First-principles data

* HgAuPd2 (100) (space group P4/mmm, no. 123): r²SCAN surface energy per unit area 1.1 J/m2
* FeMoGe (331) (space group F-43m, no. 216), spin polarization neglected: r²SCAN surface energy per unit area 2.8 J/m2
* SnSi2O6 (11-1) (space group C2/c, no. 15): r²SCAN (remark: perhaps lowered by a distortion) surface energy per unit area 1.7 J/m2
* PtAg2 (space group C2/m), (100) surface: r²SCAN+rVV10 surface energy per unit area 1.5 J/m2
* InTa35TiSi17C18 (01-11) (space group P3m1, no. 156): r²SCAN surface energy per unit area 2.3 J/m2
* GeSi3O (space group P3), (0001) surface: r²SCAN (remark: may be polar) surface energy per unit area 1.5 J/m2
* Bi2B3Br3 (110) (space group I4/mcm, no. 140): r²SCAN+rVV10 surface energy per unit area 0.2 J/m2
* Ca5Ga19Si (space group I4), (130) surface: r²SCAN surface energy per unit area 0.7 J/m2